Simulation summary

r2SCAN with hybrid band edges run on Be₀.₆Ga₀.₄O₁.₂/4H-SiC interface (remark: a learned potential made the glass; this method failed a lab check: barrier for electrons) finished: conduction band offset (CBO, Be₀.₆Ga₀.₄O₁.₂ relative to 4H-SiC) = 0.323 eV